First-principles data

K2NiF4-type Ca₂SiO₄ (space group I4/mmm)
functional: HSE06
calculated band gap: 6.12 eV

Ca₅TeS₄ (space group R3̄m)
functional: r2SCAN+rVV10
density: 3.09 g/cm³
energy above competing phases: 33 meV/atom
cohesive energy: 4.93 eV/atom

Co2PdZn2 (space group P41212)
functional: r2SCAN
net magnetic moment: 0.67 μB per atom

CrNiSi2 (space group P21)
functional: r2SCAN
formation energy: -0.28 eV per atom

V₄GaO₁₀(001) slab (space group C2/m)
functional: r2SCAN
surface energy: 0.16 J/m²

Zr₂CaBaO₆ (space group Imm2)
functional: AFQMC on cohesion (against r2SCAN)
correction by AFQMC to the cohesive energy: 0.04 eV per atom

CoP₂ (space group P2₁2₁2)
functional: r2SCAN
volume: 13.0 Å³ per atom

Re₂Mo₄TiSe₈ (space group P1̄), double counting: fixed, bands: r2scan, kelvin: 600
functional: r2SCAN+DMFT at 600 K with a fixed double counting
magnetic ions' share of the states at the poorer edge of the gap by DMFT, taken as 0 if there is no gap or a wide band sets it: 30 %

MoNaAsS (space group R3m)
functional: r2SCAN+rVV10
bulk modulus: 81 GPa

GaAuPd₂O₅ (space group C2/m)
functional: r2SCAN
density: 8.85 g/cm³
cohesive energy: 4.05 eV/atom
states at Fermi level: 0.214 per eV per atom

Al₆Fe₃MoSi₂ (space group R3̄m)
functional: r2SCAN
volume: 13.8 Å³ per atom

HfTaN3 (space group Ibca)
functional: r2SCAN
calculated least direct gap: 1.09 eV

InSiS (space group P-3m1)
functional: r2SCAN+rVV10
volume: 24.3 Å³ per atom

CoNiCs₂O₄ (space group P1̄)
functional: r2SCAN+U
volume: 17.9 Å³ per atom

Ni3Pd (space group P63/mmc)
functional: r2SCAN
density: 9.97 g/cm³
energy above competing phases: 80 meV/atom
cohesive energy: 4.44 eV/atom
states at Fermi level: 1.28 per eV per atom

MoO (space group P41)
functional: r2SCAN
net magnetic moment: 0.00 μB per atom

Mo₃PN₄ (space group P6̄m2)
functional: r2SCAN+rVV10
volume: 11.1 Å³ per atom

OsFeMn₂O₆(0001) slab (space group R3)
functional: r2SCAN+U
remark: may be polar
surface energy: 1.01 J/m²

Mn₂AcSi₂ (space group I4/mmm)
functional: r2SCAN
density: 6.62 g/cm³
energy above competing phases: -68 meV/atom
cohesive energy: 4.42 eV/atom
states at Fermi level: 0.44 per eV per atom

Sc₃Si₄Bi₃ (space group P2₁/m)
functional: r2SCAN+rVV10
formation energy: -0.46 eV per atom

PaInO₄ (space group P2/c)
functional: r2SCAN
net magnetic moment: 0.00 μB per atom

AlPtIrMn₂Si (space group P2₁/m)
functional: r2SCAN
net magnetic moment: 1.32 μB per atom

SnCF₈ (space group P4̄2m)
functional: r2SCAN+rVV10
calculated band gap: 4.78 eV

AsF₅ (space group R32)
functional: r2SCAN+rVV10
bulk modulus: 11 GPa